First-principles data

When MoCl5 adsorbed on Mo(110) precovered with 5.3 NH per nm² (1.12 nm² cell) is calculated with rev-vdW-DF2 (remark: the layer rearranges into a higher form than its reference, and a lower one may exist; an adsorbed state may be short-lived; it may split as it lands), the shortest bond from adsorbate Mo to surface Mo is 2.70 Å, the shortest bond from adsorbate Cl to surface Mo is 2.48 Å and the longest Mo-Cl bond length within the adsorbate is 2.86 Å.